r2SCAN+rVV10 gives lithium aluminum iodide (I-4) a me* in the ab plane of 0.92 m_0 and a conduction-band effective mass along c of 0.90 m_0.
r2SCAN meta-GGA predicts that ordered Sr0.5Ca0.5Ni2Si (P-6m2) has an Im ε_inter at ħω = 0.5 eV of 13, an Im ε_inter at ħω = 0.75 eV of 5.8, an Im ε_inter at ħω = 1 eV of 4.9, an Im ε_inter at ħω = 1.25 eV of 9.6, an Im ε_inter at ħω = 1.5 eV of 14 and an Im ε_inter at ħω = 2 eV of 9.5.
r2SCAN meta-GGA predicts that Pt4Hf3Sc (Pm) has a Drude plasma energy ħΩ_p of 3.26 eV, a r.m.s. Fermi speed of 3.18 ×10⁵ m/s, a ρ0λ product of 16.3 ×10⁻¹⁶ Ω m², a smallest intraband plasma frequency of 3.13 eV, a maximum Drude plasma frequency of 3.47 eV and a ρ × λ (best axis) of 14.7 ×10⁻¹⁶ Ω m².
r2SCAN+U gives Pu3MgTl2O12 (P-1) a magnetic polarization J of 0.075 T.